DFT results

DFT (PBEsol) run on MgRhCuSn (F-43m) finished: elastic modulus C44 = 75.49 GPa, Voigt-Reuss-Hill Poisson ratio ν_VRH = 0.375
PET-OMat-S (machine-learned potential) run on Ta3Nb4C2N5 (P3m1) finished: elastic modulus C44 = 171.9 GPa, Voigt-Reuss-Hill Poisson ratio ν_VRH = 0.241